| crystal | space group | case | theory | remark | near-Fermi-level density of states (DOS, window half-width ≈ 0.4 eV) [states/eV per atom] |
|---|---|---|---|---|---|
| WTaTi | Imma, No. 74 | neutral W(Ta) center, supercell size: 36 atoms | r2SCAN | - | 0.684 |
| PbCdLi2 | Fm-3m, No. 225 | In(Cd) center, 1 in every 8 substituted | r2SCAN | doubtful | 0.259 |
| cubic Laves phase V2Zr | - | Nb(Zr) center, 1 in every 8 substituted | r2SCAN | - | 1.849 |
| TaGeSi | Cm, No. 8 | - | LDA | - | 0.294 |